Calculated properties

## Li2CdSiS4 (I-4, No. 82), (100) face, film 8.4 angstroms in thickness
HSE06 results
electron affinity (EA): 2.63 eV

## BiRhBr6 (C2, No. 5), 2D form, 1L
rVV10 results
electron affinity (EA): 4.99 eV